## YGdP2 (#166), -2.4% biaxial strain in the (0001) plane
DFT-PBEsol results
DOS near E_F (about ±0.2 eV): 0.129 states/eV per atom
spin polarization ratio near the Fermi energy: 15.40 %
largest local magnetic moment (spin contribution): 6.793 μB
energy relative to the unstrained structure: 13.52 meV atom⁻¹
average in-plane stress (tensile positive): -4.030 GPa